crystal  space group  system  method  remark  ordinary weak-field Hall coefficient at 295 K (negative if electron-like) (field along a) [×10⁻¹⁰ m³/C]  ordinary weak-field Hall coefficient at 295 K (negative if electron-like) (field along c) [×10⁻¹⁰ m³/C]  ordinary weak-field Hall coefficient at 295 K (negative if electron-like) (averaged over directions) [×10⁻¹⁰ m³/C]
LaNi2Sn2  I4/mmm  r2SCAN structure  r2SCAN + Boltzmann transport with a constant relaxation time  this method missed its lab check on Hall coefficients for a constant mean free path  2.74  -0.908  1.52